DFT results

| Crystal | Space group | Functional | Formation enthalpy [eV per atom] |
|---|---|---|---|
| NiPd3In8 | Pm-3m | LDA | -0.4 |